Computed values

DFT-PBEsol gives a neutral La-site vacancy (VLa) in tetragonal La4Ba2As3N2 (space group I4/mmm, No. 139) (33-atom cell) a density of electronic states g(E) within roughly 0.4 eV on either side of the Fermi level of 0.106 states/eV per atom.
vdW-DF2 gives a neutral Sc antisite on the Ge site (ScGe) in trigonal In3FeSc3Ge2 (space group P31m, No. 157) (27-atom cell) a density of electronic states g(E) within roughly 0.4 eV on either side of the Fermi level of 0.732 states/eV per atom.
DFT (r2SCAN) gives a neutral Ag-site vacancy (VAg) in tetragonal Ag2MgBa3 (space group P4/mmm, No. 123) (24-atom cell) a density of electronic states g(E) within roughly 0.4 eV on either side of the Fermi level of 0.889 states/eV per atom.
BEEF-vdW predicts that a neutral Ge antisite on the Cu site (GeCu) (site 2 of 3) in monoclinic Cu5Ge (space group C2/m, No. 12) (36-atom cell) has a density of electronic states g(E) within roughly 0.4 eV on either side of the Fermi level of 0.288 states/eV per atom.
hybrid DFT (HSE06) predicts that a neutral Zr vacancy (site 3 of 4) in HfZr5N3 (space group Cmmm) (36-atom cell) has a density of electronic states g(E) within roughly 0.4 eV on either side of the Fermi level of 0.422 states/eV per atom.
r²SCAN+D3(BJ)-ATM+SOC gives La2Cu2Al5Ga (space group Amm2) a density of electronic states g(E) within roughly 0.4 eV on either side of the Fermi level of 0.276 states/eV per atom and an excess enthalpy over a mechanical mixture of I4mm LaCuGa3 and I4mm LaCuAl3 of -23.52 meV atom⁻¹.
DFT (r2SCAN) gives an As dopant on a Ge site (AsGe) in L12 Ni3Ge (12.5% As) (remark: doubtful: the average over energy may be far from the value at the Fermi level itself, and can even change the other way) a density of electronic states g(E) within roughly 0.4 eV on either side of the Fermi level of 0.623 states/eV per atom.
rev-vdW-DF2 gives a substitutional Zr dopant (ZrRh) in Rh (1 in 27) a density of electronic states g(E) within roughly 0.4 eV on either side of the Fermi level of 1.346 states/eV per atom.
v2-sregTM predicts that CoPd (space group P-6m2) has a density of electronic states g(E) within roughly 0.4 eV on either side of the Fermi level of 0.945 states/eV per atom, a spin polarisation near the Fermi level of -63.77 % and a maximum local spin moment of 2.067 Bohr magnetons. Experimentally, CoPd (phase not stated) has an ordered moment of 1.97 μB (for Co, neutron diffraction).
HSEsol gives a neutral Ag antisite on the Ga site (AgGa) in tetragonal GaAgMg2Ba (space group I4mm, No. 107) (25-atom cell) a density of electronic states g(E) within roughly 0.4 eV on either side of the Fermi level of 0.553 states/eV per atom.
DFT (r2SCAN) gives tetragonal Pt3CoSc2Si4 (space group P-4m2, No. 115) a density of electronic states g(E) within roughly 0.4 eV on either side of the Fermi level of 0.448 states/eV per atom.
DFT (r2SCAN) gives Cd substituting for Pt in NbPt2 (space group Immm) (1 in 18) a density of electronic states g(E) within roughly 0.4 eV on either side of the Fermi level of 0.521 states/eV per atom.
HSE03 gives cubic Ni15SiAl16 (space group Fm-3m, No. 225) a density of electronic states g(E) within roughly 0.4 eV on either side of the Fermi level of 0.276 states/eV per atom.
DFT (r2SCAN) gives the neutral C self-interstitial (C_i) in trigonal V2Ta2CN3 (space group P3m1, No. 156) (32-atom cell) a density of electronic states g(E) within roughly 0.4 eV on either side of the Fermi level of 0.535 states/eV per atom.
N12 gives a neutral Cu vacancy (next to 3 Ga and 6 La) in LaCuGa (space group P31m) (27-atom cell) a density of electronic states g(E) within roughly 0.4 eV on either side of the Fermi level of 0.658 states/eV per atom.
mBEEF predicts that tetragonal InRh2U2 (space group P4/mbm, No. 127) has a density of electronic states g(E) within roughly 0.4 eV on either side of the Fermi level of 2.024 states/eV per atom, a spin polarisation near the Fermi level of 63.98 % and a maximum local spin moment of 1.954 Bohr magnetons.